First-principles data

At the r²SCAN level, Hf8C5(0001) surface [R-3m, rhombohedral] shows a surface energy per unit area of 2.45 J/m².
According to r2SCAN+rVV10, the (110) surface of YSb15Br48 [Cm] has a surface energy per unit area of 0.17 J/m².
According to r²SCAN, Pd5B2(111) surface [C2/c, monoclinic] has a surface energy per unit area of 1.68 J/m².
At the r²SCAN level, FeAl3(212) surface [P42/mnm, tetragonal] (no spin) (remark: may be polar) shows a surface energy per unit area of 1.96 J/m².